Simulation summary

Calculations on monoclinic Sn4RhCo in C2/c with DFT (r2SCAN) yield a Fermi-level density of states of 0.29 per eV per atom.
Calculations on cubic AuMgAs in F-43m with hybrid DFT (HSE06) yield a bandgap calculated with spin–orbit coupling (SOC) of 0.00 eV.
Calculations on monoclinic VCaF6 in C2/m with r2SCAN+U yield an average spin moment per V atom including induced moments of 1 Bohr magnetons.
Calculations on orthorhombic Sn5Ag3Sr2 in Ibam with DFT (r2SCAN) yield a minimum silver–tin bond distance d_min of 2.70 Å and a minimum strontium–tin bond distance d_min of 3.44 Å.
Calculations on tetragonal Ga4RuSc5 in P4/mmm with DFT (r2SCAN) yield a minimum scandium–ruthenium bond distance d_min of 2.77 Å and a minimum scandium–gallium bond distance d_min of 2.87 Å.
Calculations on monoclinic PbP2O7 in P2_1 with DFT (r2SCAN) yield an E_above_hull of 35 meV atom⁻¹, a cohesive energy (E_coh) of 4.88 eV per atom, a ρ_calc of 4.47 g/cm^3 and an E_form (SOC) of -1.908 eV per atom.
Calculations on PdInBi in F-43m with DFT (r2SCAN) yield a DOS-weighted average of E − E_F over occupied Bi 6s states of -11.13 eV, a number of 6p electrons per bismuth atom in filled states of 3.1 and a DOS-weighted average of E − E_F over occupied Bi 6p states of -3.41 eV.
Calculations on triclinic Tm2Te5O13 in P-1 with r2SCAN+rVV10 (remark: 4f levels left out) yield a bandgap pressure coefficient α_P of -33.0 meV/GPa, a calculated bandgap volume deformation potential α_V of 1.64 eV and a B of 49.8 GPa.